Computed values

## tetragonal GePt$_{8}$(100) surface [I4/mmm, tetragonal]
DFT (r2SCAN) results
surface energy: 1.7 J/m²

## tetragonal silver aluminum ditelluride (AgAlTe$_{2}$) [I$\bar{4}$2d, tetragonal], (110) slab
DFT (r2SCAN) results
surface energy: 0.3 J/m²

## rhombohedral B$_{2}$HfMgO$_{6}$(10$\bar{1}$7) surface [R$\bar{3}$, rhombohedral]
r²SCAN+rVV10 results
surface energy: 1.2 J/m²

## Hf15WO32 [P1], (01-1) surface
DFT (r2SCAN) results
surface energy: 1.7 J/m²

## orthorhombic F$_{2}$GaHO(011) surface [Pnma, orthorhombic]
DFT (r2SCAN) results
remark: perhaps lowered by a distortion
surface energy: 0.7 J/m²

## triclinic Br$_{2}$Cl$_{4}$KPbRbSn(100) surface [P$\bar{1}$, triclinic]
r²SCAN+rVV10 results
surface energy: 0.2 J/m²

## rhombohedral Ir$_{4}$SrTb(0001) surface [R$\bar{3}$m, rhombohedral]
DFT (r2SCAN) results
surface energy: 1.3 J/m²

## tetragonal BLa$_{3}$N$_{3}$(110) surface [P4/mmm, tetragonal]
DFT (PBEsol) results
surface energy: 0.8 J/m²

## monoclinic CaLa$_{2}$O$_{12}$W$_{2}$Y$_{2}$(10$\bar{1}$) surface [C2/m, monoclinic]
DFT (r2SCAN) results
surface energy: 1.1 J/m²

## monoclinic Ge$_{6}$PdY$_{2}$(221) surface [C2/m, monoclinic]
DFT (r2SCAN) results
surface energy: 1.1 J/m²

## hexagonal C$_{5}$Mo$_{3}$Zr$_{2}$(20$\bar{2}$1) surface [P$\bar{6}$m2, hexagonal]
DFT (LDA) results
surface energy: 3.1 J/m²

## tetragonal Ni$_{2}$RhTi(001) surface [P4/mmm, tetragonal]
DFT (r2SCAN) results
surface energy: 2.6 J/m²

## orthorhombic CdHgPd$_{4}$Y(010) surface [Cmmm, orthorhombic]
DFT (r2SCAN) results
surface energy: 0.9 J/m²

## tetragonal AgCdCuGeSe$_{4}$(102) surface [I$\bar{4}$, tetragonal]
r²SCAN+rVV10 results
surface energy: 0.5 J/m²

## tetragonal AgKLiSbSe$_{4}$(301) surface [I$\bar{4}$, tetragonal]
r²SCAN+rVV10 results
remark: perhaps lowered by a distortion
surface energy: 0.4 J/m²

## Zn12As7Te2 [C2/m], (511) surface
DFT (PBEsol) results
surface energy: 0.5 J/m²

## monoclinic LuO$_{4}$W(010) surface [P2/c, monoclinic]
r²SCAN+U+rVV10 results
surface energy: 1.2 J/m²

## cubic Lu$_{2}$MgO$_{4}$(100) surface [Fd$\bar{3}$m, cubic]
DFT (r2SCAN) results
surface energy: 1.2 J/m²

## monoclinic magnesium metavanadate (MgV$_{2}$O$_{6}$) [C2/m, monoclinic], (111) slab
DFT (r2SCAN) results
surface energy: 0.6 J/m²

## orthorhombic CoDySi(201) surface [Pnma, orthorhombic]
DFT (r2SCAN) results
surface energy: 1.6 J/m²

## trigonal B$_{8}$Ba$_{24}$IrO$_{24}$P$_{7}$(10$\bar{1}$2) surface [P$\bar{3}$m1, trigonal]
DFT (r2SCAN) results
surface energy: 0.8 J/m²

## hexagonal Be$_{3}$Cu$_{13}$Ge$_{2}$(21$\bar{3}$0) surface [P$\bar{6}$m2, hexagonal]
DFT (r2SCAN) results
surface energy: 1.4 J/m²

## cubic Pd$_{2}$Y(331) surface [Fd$\bar{3}$m, cubic]
DFT (r2SCAN) results
surface energy: 1.4 J/m²

## ZrGe2 [P6222], (11-21) surface
DFT (r2SCAN) results
surface energy: 1.3 J/m²